First-principles data

[PBE+D3(BJ)] VSnS2Se2 in C2/m: formation enthalpy = -0.53 eV/atom